DFT results

trigonal AuIn2SnBi [P3m1]
functional: MACE-MPA-0 (machine-learned potential)
average volume per atom: 28.4 A^3/atom

orthorhombic AuAlSeS [Pma2]
functional: vdW-DF3-opt1
me*: 0.43 m0